Computed values

Q: What does r2SCAN give for ThRb₂F₆ (P6̄2m, No. 189)?
A: The position of the strongest Raman peak is 442 cm-1, the area percentage of the strongest Raman peak is 31, the absolute Raman efficiency of the dominant peak is 15 ×10⁻⁹ per cm per sr, the Raman efficiency summed over all modes is 49 ×10⁻⁹ per cm per sr and the mean ε_∞ is 2.29.

Task: estimate the r2SCAN+rVV10 and r2SCAN result for GeAs₄S₈ (F4̄3m, No. 216).
Answer: position of the strongest Raman peak 79 cm-1, area percentage of the strongest Raman peak 77, absolute Raman efficiency of the dominant peak 120000 ×10⁻⁹ per cm per sr, Raman efficiency summed over all modes 160000 ×10⁻⁹ per cm per sr and mean ε_∞ 10.57

Task: estimate the r2SCAN+rVV10 and r2SCAN result for VTl₃Se₄ (I4̄3m, No. 217).
Answer: position of the strongest Raman peak 99 cm-1, area percentage of the strongest Raman peak 80, absolute Raman efficiency of the dominant peak 28000 ×10⁻⁹ per cm per sr, Raman efficiency summed over all modes 35000 ×10⁻⁹ per cm per sr and mean ε_∞ 8.59

Task: estimate the r2SCAN result for Hf3GeO8 (I-42m).
Answer: position of the strongest Raman peak 343 cm-1, area percentage of the strongest Raman peak 22, absolute Raman efficiency of the dominant peak 88 ×10⁻⁹ per cm per sr, Raman efficiency summed over all modes 410 ×10⁻⁹ per cm per sr and mean ε_∞ 4.52